First-principles data

| crystal | space group | case | method | remark | result |
|---|---|---|---|---|---|
| alpha-quartz SiO2 | P3221 | C on Si's site, charge -1, spin 1/2, about C1 symmetry, nucleus: C with 3 O at 1.33 to 1.36 Å, part of the defect and with the most spin | r²SCAN on HSE06 geometries | this charge is never the stable one | Voronoi atomic spin population ρ 0.671 electrons |
| H₂S on a clean Si(111) slab with a (2×2) adatom–rest-atom structure | - | molecular adsorption, coverage 0.65 nm⁻² | rev-vdW-DF2//r²SCAN+rVV10 | the same calculation in r2SCAN+rVV10 missed its lab check; at best metastable, as a reacted form is lower in r2SCAN+rVV10 | E_ad (negative values indicate attraction to the surface) -0.34 eV |
| gaseous BCl3(PMe3) | - | name: trichloro(trimethylphosphine)boron | ωB97M-V//ωB97X-D3(BJ) | not checked against measurements | vertical ionization energy 9.69 eV; adiabatic ionization energy (cation is a weakly bound complex of fragments) 8.79 eV |
| rhombohedral IGZO (ZnInGaO₄) | R3m | indium-site tin | HSE06 | - | r_min(Sn–O), charge state q = +1 2.09 Å; displacement of Sn from the lattice site in charge state +1 0.00 Å |
| clean m-ZrO₂(1̄11) | - | Si atom (in ClH2Si; bonded to 2 H and Cl, and to O of the surface) of reacted SiH2Cl2 (split into ClH2Si (on O and Zr) and Cl (on Zr)), adsorption density 0.75 nm⁻² | r²SCAN ΔSCF on r²SCAN+rVV10 geometries | not checked against measurements; other products may be lower | Si 2p3/2 BE shift relative to gas-phase SiH₂Cl₂ (Si bonded to 2 H and 2 Cl) -1.59 eV; ΔE_initial(Si 2p3/2) relative to Si bonded to 2 H and 2 Cl in SiH₂Cl₂(g) -0.32 eV; final-state component of the Si 2p3/2 CLS vs Si bonded to 2 H and 2 Cl in SiH₂Cl₂(g) -1.27 eV |
| ZrOCl → ZrO + Cl (gas phase) | - | - | B2GP-PLYP-D3(BJ)//ωB97X-D3(BJ) | not checked against measurements; a ground state's spin is unsure | dissociation energy at 0 K 4.85 eV |
| w-aluminium nitride | - | sodium at an interstitial site, charge state +1 | HSE06 | - | d(Na–Al) for the 4th–6th nearest Al atoms 2.50 Å; bond-stretching force constant k between Na and its 4th through 6th closest Al atoms 4.3 eV/Å² |
| rutile titania | P4₂/mnm | titanium-site copper, charge +2, spin 5/2, about C1 symmetry, nucleus: O with 2 Ti at 1.89 to 1.99 Å and 1 Cu at 1.96 Å, 1.96 Å from the atom with the most spin, mean of 2 alike | HSE06 | a lower, rearranged state exists | ¹⁷O isotropic hyperfine coupling constant -15.7 MHz; anisotropic ¹⁷O hyperfine coupling constant b (A∥ = a + 2b) -4.66 MHz; quadrupolar coupling constant χ of oxygen-17 -4.63 MHz; asymmetry parameter of the electric-field-gradient (EFG) tensor 0.43; Voronoi atomic spin population ρ 0.166 electrons; s-orbital spin population in the atom's PAW sphere 0.010 electrons |
| adsorbed layer of C₂H₅ on Al-terminated Al₃Ti(110) | - | supercell area of 1.4 nm² | rev-vdW-DF2 | - | work function at a coverage of 5.0 per nm² 4.43 eV; work function at a coverage of 5.7 per nm² 4.45 eV; work function at a coverage of 6.4 per nm² 4.30 eV |
| gas-phase atomization of AuCl to Au + Cl | - | - | CCSD(T)//ωB97X-D3(BJ) | not checked against measurements | dissociation energy at 0 K 2.88 eV |
| cubic carbon (C) | Fd3̄m | sulfur at a substitutional site, most favourable atomic arrangement for each defect charge | HSE06 | - | lowest of the three principal elastic dipole components, charge +1, Fermi level pinned to the VBM (positive = lattice dilation) 17.9 eV; intermediate principal value of the elastic dipole tensor (positive = expansive) for charge state +1, Fermi level at the VBM 26.0 eV; maximum eigenvalue of the elastic dipole tensor P_ij for q = +1 and E_F = E_VBM (positive = expansive) 26.0 eV |
| freestanding (110)-oriented HfO₂ thin film 8 cation layers thick, cut from the ferroelectric orthorhombic Pca2_1 phase | - | polarization along c, chlorine substituted for oxygen 2:1 on both surfaces, 1 O replaced per surface per 36 Å² cell | r²SCAN+rVV10 | not checked against measurements | film-center polar displacement along the bulk polar direction divided by the bulk polar displacement 90 %; magnitude of the lateral cation–anion polar displacement at the film's mid-thickness 0.259 Å; out-of-plane polar displacement of cations relative to anions at the film centre (magnitude) 0.000 Å |
| B at the Σ7 (21-30)[0001] symmetric tilt grain boundary in hcp Ru | - | most stable site, one solute atom per 0.61 nm² | r²SCAN | - | closest B-Ru separation at the solute atom 2.01 Å; Bader charge of the boron solute -0.09 e; volume of the Voronoi polyhedron around the B solute 10.2 Å³ |
| Ir(111) with a quarter monolayer of O adsorbed at fcc hollows in a (2×2) pattern | - | Cl atom (bonded to W; Cl-W 2.26 Å; one of 2 alike) of intact adsorbed WCl5, adsorption density 0.98 nm⁻² | r²SCAN+rVV10 | a bond of the surface opens | z coordinate relative to the highest non-hydrogen atom of the slab without adsorbate 3.3 Å |
| isolated neutral Al–Cr atom pair | - | unrestricted formalism, lowest electronic state obtained | scalar-relativistic r²SCAN | spin-contaminated, so the true ground state's may differ | net unpaired electron count at an internuclear distance of 0.3 Å 1; net unpaired electron count at an internuclear distance of 0.7 Å 1; net unpaired electron count at an internuclear distance of 0.8 Å 1; net unpaired electron count at an internuclear distance of 1.4 Å 3; net unpaired electron count at an internuclear distance of 1.5 Å 3; net unpaired electron count at an internuclear distance of 1.6 Å 3 |
| aqueous cleavage of the Si-C bond of Si(OH)3-CH2OH (a cluster model of a low-k film, as made or after a plasma) by F⁻ | - | associative attack at 1 molar etchant, with 3 more water molecules included explicitly | r²SCAN-D4/SMD//B3LYP-D4 | this method missed its lab check; the change with temperature is unreliable | lg(k/s⁻¹) per bond from Eyring theory at 80 °C and c(etchant) = 1 mol/L -8.0 |
| Gd-substituted wurtzite GaN (8.33% cation-site substitution) | - | (0001) film under +3% biaxial strain, one quasirandom Ga₄₄Gd₄N₄₈ supercell, lowest of the unconstrained polarization-reversal paths found, 48 f.u. reversed | HSE06 on r²SCAN+rVV10 geometries | not checked against measurements | energy barrier for polarization reversal 80.8 meV per formula unit |
| amorphous Ga-Zn oxide (Ga:Zn = 5:1) | - | Ga atom (with a share of the trapped electrons; neighbours O at 1.85, 1.97 and 2.01 Å; nearest metal Ga at 2.58 Å; 1.45 Å from the defect) at an O vacancy (charge 0; the missing O was bonded to 3 Ga; nearest metals Ga at 1.4 Å, Ga at 1.5 Å, Ga at 2.1 Å, Ga at 3.2 Å and Ga at 3.3 Å) | r²SCAN | such values missed their lab check; a learned potential made the glass | C_Q(⁷¹Ga) -29.4 MHz; EFG tensor asymmetry 0.26 |
| appearance of F⁺ from gaseous ZnF₂ under electron impact (co-products: ZnF + 2 e⁻) | - | - | r²SCAN-D4//ωB97X-D3(BJ) | not checked against measurements | thermochemical onset at 0 K 22.60 eV |
| dissociation of adsorbed CHNH into adsorbed CNH and H on the Al/Sc-terminated Al₃Sc(111) surface | - | - | harmonic transition-state theory on optB88-vdW//rev-vdW-DF2 | the same calculation in rev-vdW-DF2 missed its lab check on barriers | log10 of the forward rate constant in s⁻¹ at 200 °C -2.1; log10 of the forward rate constant in s⁻¹ at 300 °C 0.6; log10 of the forward rate constant in s⁻¹ at 400 °C 2.5; log10 k_b (s⁻¹ per site, unit coverages) at 300 °C 4.1 |
| adsorbed Ru monomer on a pseudomorphic Co double layer on Cu(111) | - | - | PBEsol | the same calculation in r2SCAN+rVV10 missed its lab check on metal adatoms; the added element's arrangement is assumed | adsorption energy relative to the free atom (negative = bound) -5.545 eV |
| isolated neutral Fe–Au atom pair | - | lowest-lying state found, classical elastic scattering, repulsive part of the interaction, Fe initially at rest, vs. Au lab kinetic energy | scalar-relativistic r²SCAN | not checked against measurements | nuclear contribution to the stopping cross section at 453 eV 681 eV Å²; nuclear contribution to the stopping cross section at 1358 eV 1300 eV Å²; nuclear contribution to the stopping cross section at 4527 eV 2490 eV Å²; nuclear contribution to the stopping cross section at 13581 eV 4170 eV Å² |
| Hf–O bond scission in Hf(OH)₃-OHf(OH)₃, a molecular model of HfO₂, via acidic hydrolysis with H₃O⁺ in water | - | reactants plus 3 explicit H2O, etchant conc. 1 M, hydrolysis route | ωB97M-V/C-PCM//B3LYP-D4 | this method missed its lab check; includes the metal's uptake of water; the metal may hold too few waters; forms with a further bridge, which can be much lower, were left out | ΔG(separated reactants → reactant complex) at 25 °C -186.0 kJ/mol; G(TS) − ΣG(isolated reactants) for Hf–O bond cleavage at 25 °C -104.2 kJ/mol; G(product complex) − G(separated reactants) at 25 °C -127.4 kJ/mol |
| C2H4 adsorbed on Si/Ti-terminated C54-TiSi2(131) (axes a < b < c) | - | - | optB88-vdW//rev-vdW-DF2 | the same calculation in rev-vdW-DF2 missed its lab check | adsorption energy, with more negative values meaning stronger binding -1.31 eV; formation energy with CH₄(g) and H₂(g) as reference states 1.01 eV |
| hexagonal trisilicon tetranitride (Si₃N₄) | P6₃/m | isostructural with β-Si₃N₄, shear plane (011̄0), shear direction [21̄1̄0], remaining stresses relaxed | r²SCAN | - | strain energy at 19.2% shear strain 146.7 meV atom⁻¹; strain energy at 20.1% shear strain 159.4 meV atom⁻¹ |
| step NH₂* + O* → NH* + OH* on the Ru/Si-terminated (110) facet of RuSi in the CsCl structure | - | - | harmonic transition-state theory on optB88-vdW//rev-vdW-DF2 | the same calculation in rev-vdW-DF2 missed its lab check on barriers; a lower minimum lies just before the saddle | log10 k_fwd (s⁻¹ per site, unit coverages) at 200 °C 5.8; log10 k_fwd (s⁻¹ per site, unit coverages) at 300 °C 7.0; log10 k_fwd (s⁻¹ per site, unit coverages) at 400 °C 7.9 |
| bare Mo(110) | - | ordered monolayer of the phosphonic acid C4H11O3P (R-PO(OH)2 → RPO3* + H2, R = butyl), 4.77 molecules per nm², 1 per cell | rev-vdW-DF2 | - | number of gauche defects in the chains 0 per cell; mean number of surface anchoring bonds 3 per molecule; mean bonding distance between oxygen in the molecule and molybdenum in the surface 2.05 Å |
| dissociative electron ionisation of isolated AlH(PH₃) (products: AlH, PH₃⁺, 2 e⁻) | - | - | PBE0-D3(BJ)//ωB97X-D3(BJ) | not checked against measurements | thermochemical onset at 0 K 10.09 eV |
| aqueous cleavage of the Si-Si bond of SiH3-SiH3 (a cluster model of silicon) by water (helped by ethylenediamine) | - | associative attack at 1 molar etchant, with 3 more water molecules included explicitly | ωB97M-V/SMD//B3LYP-D4 | this method missed its lab check | gas-phase electronic term ΔE‡_gas of the Gibbs energy of activation at 25 °C 43.5 kJ/mol; implicit-solvent correction to the activation free energy at 25 °C -28.7 kJ/mol; ZPE contribution to ΔG‡ at 25 °C 7.3 kJ/mol; thermal enthalpy part of the Gibbs energy barrier at 25 °C -1.2 kJ/mol; entropy correction (-TΔS) to the Gibbs activation energy at 25 °C 49.5 kJ/mol |
| (Mg, Ti) co-doped layered hexagonal AlN with 8.33% Mg and 8.33% Ti on the cation sites, layers held flat | - | on a wurtzite-phase (0001) template at 0% epitaxial strain, single quasirandom Al₄₀Mg₄Ti₄N₄₈ supercell | HSE06 on r²SCAN+rVV10 geometries | not checked against measurements | relative energy with respect to the wurtzite film 316.1 meV per formula unit |
| bare W(110) | - | reaction [C2H3O2]* + Mo(MeCp)(CO)2(NO) → [C2H3O2]Mo(MeCp)(CO)(NO)* + CO (Mo(MeCp)(CO)2(NO) = dicarbonyl(methylcyclopentadienyl)(nitrosyl)molybdenum) at a full inhibitor layer of acetic acid (bound by AcOH → C2H3O2* + ½ H2; 7.4 per nm²), less one molecule per cell,, 1.48 nm² cell, gas at 10 Pa | transition-state theory on rev-vdW-DF2//r²SCAN+rVV10 | not checked against measurements; an unconfirmed saddle; with estimated vibrations | base-10 logarithm of the per-site net rate in s⁻¹ at 150 °C, assuming no competing reactions -27.3; base-10 logarithm of the per-site net rate in s⁻¹ at 250 °C, assuming no competing reactions -23.0; base-10 logarithm of the per-site net rate in s⁻¹ at 350 °C, assuming no competing reactions -20.1 |
| the gas-phase reaction TeCl(OSiMe3) → TeCl + OSiMe3 | - | - | CCSD(T)//PBE0-D3(BJ) | not checked against measurements; spin-orbit coupling is treated only roughly | bond dissociation enthalpy at 298 K 283.3 kJ/mol |